Compound, Space group, System, Theory, Result, measured
PtRu, "P4/mmm, no. 123", -, optB88-vdW, electronic DOS in a window of about ±0.4 eV centered on the Fermi energy 1.424 states/eV per atom; direction-averaged Drude plasma frequency 8.536 eV; unscreened plasma energy in the basal plane 8.282 eV; c-axis Drude plasma frequency 9.022 eV; orientationally averaged ρλ figure of merit 3.845 10⁻¹⁶ Ω m²; resistivity–mean free path product in the basal plane 4.094 10⁻¹⁶ Ω m², -
SiGe, "R3̄m, no. 166", "Sn-for-Ge substitution (Sn_Ge) (next to 4 Ge), 1 in every 16 substituted", PBE, ΔE_sub 0.47 eV, -
Ag₃Sb, "Pm3̄m, no. 221", -, PET-OMat-S (machine-learned potential), VRH shear modulus G 23.67 GPa; Hill-averaged Young's modulus 64.42 GPa; alloy formation energy referenced to the Fm3̄m phases of silver and antimony -69.12 meV atom⁻¹, -
Pt₂SSe₃, "Pm, no. 6", "free-standing 2D crystal, 2-layer slab", r2SCAN+rVV10, cleavage energy Ecl 0.38 J/m2, -
Na2O, Fm-3m, "(111) surface, 12.8 Å film", PBE, surface formation energy 0.38 J/m2, -
3C-SiC, F-43m, "(110) surface, 12.4 Å film, hydrogen-capped", HSE06@PBE, computed minimum direct band gap 2.770 eV, "bulk SiC (cubic, F-43m): smallest direct gap 6.0 eV (300 K)"
GaAlInN₃, "Cc, no. 9", -, PBE, computed energy band gap 1.72 eV, -
Al₃InN₄, "Cm, no. 8", -, HSE06@PBE, computed energy band gap 3.48 eV, -
ZrBeB, "P6̄m2, no. 187", "Ti-for-Zr substitution (Ti_Zr), 1 in every 8 substituted", PBEsol, electronic DOS in a window of about ±0.4 eV centered on the Fermi energy 0.442 states/eV per atom, -
Ni₂FeMn(100) surface, "I4̄m2, no. 119", 3.6-Å-thick slab, PBE, mean NN distance 2.392 angstrom; slab thickness d between the centres of the outermost atoms 2.550 angstrom; minimum distance between any two atoms 2.364 angstrom, -
GaAlNP, "P3m1, no. 156", -, PET-OMAD-S (machine-learned potential), second-order elastic constant C44 45.93 GPa, -
InAgAu, "F4̄3m, no. 216", "Pb-for-In substitution (Pb_In), 1 in every 8 substituted", PBEsol, unit-cell edge length a 6.387 angstrom; ⟨d⟩ from the doped site to its 4 NNs 2.809 angstrom; relative change in volume per atom 0.874 %, -
Sn₂CuCo, "P3̄m1, no. 164", "neutral Co-site vacancy (V_Co), simulation box of 36 atoms", PBEsol, electronic DOS in a window of about ±0.4 eV centered on the Fermi energy 0.616 states/eV per atom, -
Nb₃CN₂, "P6₃22, no. 182", -, AM05, electronic DOS in a window of about ±0.4 eV centered on the Fermi energy 0.351 states/eV per atom; NbN–NbC mixing energy (P63/mmc endmembers as reference) -19.42 meV atom⁻¹, -
Zn4TeS3, P-43m, -, r2SCAN, static dielectric constant 9.4, -
ZnMgBr₃Cl, "P1̄, no. 2", -, LDA, mean atomic volume 23.8 Å3/atom, -